We ran r²SCAN on YNiRhSn (F-43m) and found that its permittivity at 633 nm (ε1) is 1.5 and its permittivity at 633 nm (ε2) is 16.
When RbAgNpTe3 (Cmcm) is calculated with r2SCAN+rVV10, the nearest neighbours (Ag–Te) is 2.77 Å, the nearest neighbours (Np–Te) is 3.07 Å and the nearest neighbours (Rb–Te) is 3.65 Å.